First-principles data

## osmium monosilicide (Pm-3m), free-standing 0.42 nm thick (111) film, 5 atomic layers, both faces Si-terminated, 300 K, current along [10-1]
PBEsol + non-self-consistent spin-orbit coupling on rescaled r2SCAN geometries results
remark: not checked against measurements
Sharvin conductance per unit width with EF shifted by -0.2 eV: 3.15 G₀/nm
Sharvin conductance per unit width with EF shifted by -0.1 eV: 3.85 G₀/nm
Sharvin conductance per unit width with EF shifted by +0.1 eV: 3.96 G₀/nm
Sharvin conductance per unit width with EF shifted by +0.2 eV: 3.38 G₀/nm

## mixed H/F-terminated Si(100)-(2×1) made by exchanging 6.8 H per nm² for F on dimers fully capped with one H per dimer atom, one impact of a neutral 25 eV Ar atom, incident along the normal, aimed at a point 0.1 Å from the highest Si atom, on a line that passes 0.59 Å from F 1.5 Å above the top and 0.10 Å from Si at the top, slab at 0 K
PBEsol on r2SCAN geometries results
remark: not checked against measurements; one trajectory, not a mean
total-energy difference, final state (relaxed slab, departed species at rest) minus initial state (undisturbed slab, free projectile): 2.93 eV

## antiferrodistortive strontium titanate, Ti-site Os, charge +2, spin 1, about C1 symmetry, nucleus: O with 1 Os at 1.87 Å, 1 Ti at 2.15 Å and 2 Sr at 2.72 to 2.73 Å, 1.87 Å from the atom with the most spin, mean of 2 alike
DD-PBE0 on HSE06 geometries results
remark: some of the distortion may be the host's own
isotropic part of the ¹⁷O hyperfine tensor: -2.47 MHz
anisotropic part b of the ¹⁷O hyperfine interaction (A∥ = a_iso + 2b): -9.43 MHz
oxygen-17 quadrupole coupling constant (QCC): 2.95 MHz
net spin within the atom's Voronoi cell: 0.101 electrons

## amorphous Ga-Zn oxide (Ga:Zn = 1:2), Ga atom (bonded to 4 O; 3.04 Å from the defect) at an O vacancy holding one H (charge -1; as H on metal; the missing O was bonded to 1 Ga and 2 Zn; nearest metals Zn at 1.5 Å, Ga at 1.6 Å, Zn at 1.9 Å, Ga at 3.2 Å and Zn at 3.2 Å)
r²SCAN results
remark: not checked against measurements; a learned potential made the glass; metals trap two of the electrons, and in HSE06 such forms are almost never as stable as charge +1; without the cell's charged background, about 0.2 eV higher per unit of positive charge; with the core hole its sign may differ
initial-state gallium 1s core-electron binding energy minus its mean value in the film without defects: -0.28 eV
Ga 1s binding energy shift in the initial-state approximation, relative to the same atom without the defect: -0.09 eV